PbSn5Se6 (space group C2/m), (010) facet, 12.7 Å thick by r²SCAN => VBM depth below vacuum 4.76 eV
MgHg3ZnTe5 (space group R3m) by MACE-MPA-0+D3(BJ) (machine-learned potential) => lowest ω_opt(Γ) (< 0 if imaginary) 17.41 cm-1
Cs2SrMgBi2 (space group P-4m2), neutral Cs on the Sr site (Cs_Sr), 24-atom supercell, referenced to the pure elements by r2SCAN+D4 (remark: doubtful: it includes the strain energy of another functional's geometry) => E_form 2.89 eV
Ti3NiAl6 (space group Amm2) by MACE-MPA-0 (machine-learned potential) => bulk modulus K 122 GPa
Ca2InBi5 (space group I4/mmm), neutral interstitial In (In_i), 32-atom host supercell by GGA-PBEsol => electronic DOS in a window of about ±0.4 eV centered on the Fermi energy 0.476 states/eV per atom
21R-carborundum, Si-site Sn (Sn_Si) (site 1 of 7), 14.3% Sn-doped by optB88-vdW => calculated maximum gap around the Fermi energy 0.827 eV, calculated energy gap between occupied and unoccupied states 0.827 eV; vs measured: undoped SiC (21R, R3m): band gap 2.86 eV (exciton energy gap, at 4.2 or 6 K)
niobium hemicarbide (space group P-3m1), Nb-site Cu (Cu_Nb), on 1 of 18 sublattice sites by r²SCAN => length of lattice vector a 3.124 Å, unit-cell edge length c 4.953 Å, avg. dopant–NN distance (3 neighbors) 2.258 Å, relative change in volume per atom -1.098 %
CaH2O2 (space group P-3m1), neutral O interstitial, 45-atom cell, from the pure elements by LDA (remark: doubtful: it includes the strain energy of another functional's geometry) => E_form 0.42 eV
6H-zinc monosulfide, Zn-site Pt (Pt_Zn) (site 1 of 3), 4.17% Pt-doped by HSE (remark: doubtful) => net μ_spin per cell 2 μB
KInO2 (space group P6_3/mmc) by HSE => formation enthalpy -1.59 eV per atom
K5AuP2 (space group R-3m), (11-20) facet, 13.9 Å thick by HISS+SOC => calculated direct band gap 0.702 eV
Nb8Au (space group I4/mmm), (101) surface, 6.4 Å film by r²SCAN => average nearest-neighbor distance ⟨dNN⟩ 2.679 Å, slab thickness d between the centres of the outermost atoms 4.809 Å, min. internuclear distance 2.642 Å
Cs2GaH4F (space group P4/mmm) by r²SCAN => volume per atom 20.4 Å^3/atom
WFe5Al4 (space group P4/mmm) by r²SCAN (remark: doubtful: it relaxed to a cell whose proportions differ from the given one's by over 8%) => volume per atom 12.8 Å^3/atom
SrCu2O2 (space group I41/amd), Rb substituting for Sr, 1 in 6 by r²SCAN => calculated maximum gap around the Fermi energy 1.996 eV, calculated energy gap between occupied and unoccupied states 0.079 eV; vs measured: undoped SrCu2O2 (tetragonal, I41/amd): band gap 3.3 eV (direct)
tellurium disulfide (space group C2), atomically thin sheet, 2 ML by r2SCAN+D4 => VBM depth below vacuum 5.82 eV